At the TASK level, Hf₂Pd₃Ag [P4mm, no. 99] shows a near-Fermi-level density of states (DOS, window half-width ≈ 0.4 eV) of 0.330 states/eV per atom. According to r2SCAN+rVV10, Y₂Cr₂CSi₂ [C2/m, no. 12] has a near-Fermi-level density of states (DOS, window half-width ≈ 0.4 eV) of 0.455 states/eV per atom. At the WC level, NbWCrMn [F-43m] shows a near-Fermi-level density of states (DOS, window half-width ≈ 0.4 eV) of 0.613 states/eV per atom. At the r2SCAN meta-GGA level, PtNi₅Ga₂ [I4/mmm, no. 139] shows a near-Fermi-level density of states (DOS, window half-width ≈ 0.4 eV) of 0.626 states/eV per atom, a spin polarization ratio near the Fermi energy of -52.63 % and a largest single-site spin moment (m_max) of 0.472 μB. At the DFT-LDA level, BaPd5Au7 [Imm2] shows a near-Fermi-level density of states (DOS, window half-width ≈ 0.4 eV) of 0.501 states/eV per atom. At the GGA-PBEsol level, Sc substituting for Zr in ZrSi2 [Cmcm] (10% Sc) shows a near-Fermi-level density of states (DOS, window half-width ≈ 0.4 eV) of 0.230 states/eV per atom. At the r2SCAN meta-GGA level, Cu substituting for Pd in PdTeI [P42/mmc] (1 in 8) shows a near-Fermi-level density of states (DOS, window half-width ≈ 0.4 eV) of 0.439 states/eV per atom. At the HSE06 hybrid DFT level, a neutral Ru vacancy in Cr2Ru [Fd-3m] (24-atom cell) shows a near-Fermi-level density of states (DOS, window half-width ≈ 0.4 eV) of 0.584 states/eV per atom. At the GGA-PBEsol level, a neutral vacant silicon site (site 2 of 2) in Ti₁₀Ge₃Si₃ [Amm2, no. 38] (32-atom supercell) shows a near-Fermi-level density of states (DOS, window half-width ≈ 0.4 eV) of 0.843 states/eV per atom. At the TM level, Ga substituting for Al (12-fold site) in CoAg2Al2 [I4mm] (1 in 10) shows a near-Fermi-level density of states (DOS, window half-width ≈ 0.4 eV) of 0.443 states/eV per atom, a spin polarization ratio near the Fermi energy of -15.47 %, a net spin magnetisation per cell of 3.948 μB and a largest single-site spin moment (m_max) of 0.867 μB. According to HSE06 hybrid DFT, a tin-on-iridium substitution (next to 3 Ir and 7 Si) in Ir₄Si₅ [P2₁/m, no. 11] (1 in every 16 substituted) has a near-Fermi-level density of states (DOS, window half-width ≈ 0.4 eV) of 0.136 states/eV per atom. According to HSE06 hybrid DFT, Y₂HfPt₃Si₄ [P4̄m2, no. 115] has a near-Fermi-level density of states (DOS, window half-width ≈ 0.4 eV) of 0.253 states/eV per atom. At the rev-vdW-DF2 level, P substituting for S (site 3 of 4) in HfZr2TaS8 [C2/m] (1 in 16) shows a near-Fermi-level density of states (DOS, window half-width ≈ 0.4 eV) of 0.338 states/eV per atom. According to GGA-PBEsol, a neutral Mo-on-Nb antisite (site 2 of 2) in Nb3MoN4 [P-6m2] (32-atom cell) has a near-Fermi-level density of states (DOS, window half-width ≈ 0.4 eV) of 0.376 states/eV per atom. According to r2SCAN meta-GGA, Hf₅In [P4/mmm, no. 123] has a near-Fermi-level density of states (DOS, window half-width ≈ 0.4 eV) of 0.986 states/eV per atom. At the HSE06 hybrid DFT level, a scandium-on-zirconium substitution (site 2 of 4) in Zr₄V₃N₇ [R3m, no. 160] (25% Sc substitution) shows a near-Fermi-level density of states (DOS, window half-width ≈ 0.4 eV) of 0.320 states/eV per atom.